{"formula": "beta-gallium sesquioxide", "sg": "C2/m", "case": "Rh at the Ga position, neutral defect on the octahedrally coordinated Ga site", "xc": "PBEsol (partly with r2SCAN force constants) + T-matrix", "remark": "not checked against measurements", "lowest resonance frequency of phonon scattering from scattering phase shifts, sharp and broad resonances alike [THz]": 5.0}
{"formula": "α-Al2O3", "sg": "R-3c", "case": "vacancy on Al's site, charge -3", "xc": "HSE06 (partly with r2SCAN force constants) + T-matrix", "remark": "not checked against measurements; the defect's scattering is probably a little low; a charged defect's resonance can depend on the cell's size; the change in the bonds probably reaches beyond the atoms calculated; a lower structure may have been missed; this charge state may not be the stable one", "lowest resonance frequency of phonon scattering from scattering phase shifts, sharp and broad resonances alike [THz]": 7.3}
{"formula": "rutile tin(IV) oxide", "sg": "P4₂/mnm", "case": "Sc at the Sn position, net charge -1 e", "xc": "r2SCAN + T-matrix", "remark": "not checked against measurements; the defect's scattering is probably a little low; a charged defect's resonance can depend on the cell's size", "lowest resonance frequency of phonon scattering from scattering phase shifts, sharp and broad resonances alike [THz]": 4.2}
{"formula": "zinc-blende GeSi", "case": "Ir at the Ge position, ordered host, defect in charge state 0, spin 2S = 1", "xc": "HSE06 (partly with r2SCAN force constants) + T-matrix", "remark": "not checked against measurements; leaves out scattering by the defect's spin or reorientation; from a small supercell, whose images affect the defect strongly; the real, disordered material conducts heat much less well", "lowest resonance frequency of phonon scattering from scattering phase shifts, sharp and broad resonances alike [THz]": 1.5}
{"formula": "wurtzite AlN", "sg": "P63mc", "case": "Pt on Al's site, charge -3, Pt relaxed off the site", "xc": "r2SCAN + T-matrix", "remark": "not checked against measurements; the defect's scattering is probably a little low; a charged defect's resonance can depend on the cell's size", "lowest resonance frequency of phonon scattering from scattering phase shifts, sharp and broad resonances alike [THz]": 1.9}
{"formula": "zinc-blende aluminum monophosphide", "case": "F at the P position, charge state +2, F relaxed off-center", "xc": "PBEsol (partly with r2SCAN force constants) + T-matrix", "remark": "not checked against measurements; the defect's scattering is probably a little low; a charged defect's resonance can depend on the cell's size", "lowest resonance frequency of phonon scattering from scattering phase shifts, sharp and broad resonances alike [THz]": 6.0}
{"formula": "4H-carborundum", "sg": "P6₃mc", "case": "Be at the C position, 4H polytype, Be displaced from the quasi-cubic C site into a vacancy-interstitial-like configuration, q = +4", "xc": "PBEsol (partly with r2SCAN force constants) + T-matrix", "remark": "not checked against measurements; the defect's scattering is probably a little low; a charged defect's resonance can depend on the cell's size; from a small supercell, whose images affect the defect strongly", "lowest resonance frequency of phonon scattering from scattering phase shifts, sharp and broad resonances alike [THz]": 4.4}
{"formula": "wurtzite zinc monoxide", "sg": "P6₃mc", "case": "Al interstitial, net charge +3 e", "xc": "r2SCAN + T-matrix", "remark": "not checked against measurements; the defect's scattering is probably a little low; a charged defect's resonance can depend on the cell's size; rough, as an atom is too loosely held to be harmonic; its structure depends on the supercell's size", "lowest resonance frequency of phonon scattering from scattering phase shifts, sharp and broad resonances alike [THz]": 1.4}
{"formula": "beta-trisilicon tetranitride", "sg": "P6₃/m", "case": "O at the N position, N site at Wyckoff position 2c (3-fold axis), q = -1", "xc": "r2SCAN + T-matrix", "remark": "not checked against measurements; the defect's scattering is probably a little low; a charged defect's resonance can depend on the cell's size; this method makes the pure crystal's conductivity far too high", "lowest resonance frequency of phonon scattering from scattering phase shifts, sharp and broad resonances alike [THz]": 5.4}
{"formula": "ZnInGaO4", "sg": "R3m", "case": "H on O's site, ordered model, (1 Ga + 3 Zn)-coordinated O site, charge +1", "xc": "r2SCAN + T-matrix", "remark": "not checked against measurements; the defect's scattering is probably a little low; a charged defect's resonance can depend on the cell's size; the real, disordered material conducts heat much less well", "lowest resonance frequency of phonon scattering from scattering phase shifts, sharp and broad resonances alike [THz]": 2.4}
{"formula": "C", "sg": "Fd-3m", "case": "interstitial Li, charge +1", "xc": "r2SCAN + T-matrix", "remark": "not checked against measurements", "lowest resonance frequency of phonon scattering from scattering phase shifts, sharp and broad resonances alike [THz]": 27}
{"formula": "zinc-blende indium monoarsenide", "case": "Fe at the In position, neutral defect with 5 unpaired electrons", "xc": "PBEsol (partly with r2SCAN force constants) + T-matrix", "remark": "not checked against measurements; leaves out scattering by the defect's spin or reorientation; the host's gap nearly or wholly closes in this functional", "lowest resonance frequency of phonon scattering from scattering phase shifts, sharp and broad resonances alike [THz]": 1.8}
{"formula": "zinc-blende GaAs", "sg": "F-43m", "case": "O on As's site, neutral, 1 unpaired electron, O relaxed off the site", "xc": "r2SCAN + T-matrix", "remark": "not checked against measurements; leaves out scattering by the defect's spin or reorientation", "lowest resonance frequency of phonon scattering from scattering phase shifts, sharp and broad resonances alike [THz]": 3.5}
{"formula": "c-boron nitride", "case": "C at the B position, charge state -1, C relaxed off-center", "xc": "HSE06 (partly with r2SCAN force constants) + T-matrix", "remark": "not checked against measurements; the defect's scattering is probably a little low; a charged defect's resonance can depend on the cell's size", "lowest resonance frequency of phonon scattering from scattering phase shifts, sharp and broad resonances alike [THz]": 12}